Simulation summary

| Compound | Symmetry | System | Theory | Result |
|---|---|---|---|---|
| LaH₂Cl | R3̄m | two-dimensional (2D) nanosheet, layer count 1 | PBEsol+D3 | electron affinity 3.82 eV |
| WCr4Ga | F-43m | - | r2SCAN meta-GGA | density of states within about 0.4 eV of the Fermi level 0.618 states/eV per atom |